Calculated properties

InGa5As3Sb3 (P3m1, trigonal), biaxial ε_∥ = +2.4%, (0001) plane by r2SCAN50 -> computed band gap 2.18 eV